Computed values

Compound & Space group & Case & Theory & m$_e$* [m0] \\
\hline
HfGeSi$_4$N$_8$ & P1, #1 & - & LAK & 0.67 \\
NaLi$_2$N$_3$C$_3$O$_3$ & Cm, #8 & - & GGA-PBE & 0.68 \\
Sc$_2$InAl$_3$N$_6$ & P3m1, #156 & - & GGA-PBE & 0.33 \\
Sr$_2$CaF$_6$ & P$\bar{3}$m1, #164 & - & GGA-PBEsol & 0.52 \\
InGaAl2O6 & R3 & - & GGA-PBEsol & 0.31 \\
Na$_2$Li$_2$B$_2$O$_5$ & P1, #1 & - & DFT-LDA & 0.59 \\
orthorhombic germanium monosulfide & Pnma, #62 & isolated sheet, 3-layer slab & rev-vdW-DF2 & 1.57 \\
HfSSe & P3m1, #156 & - & GGA-PBE & 0.51 \\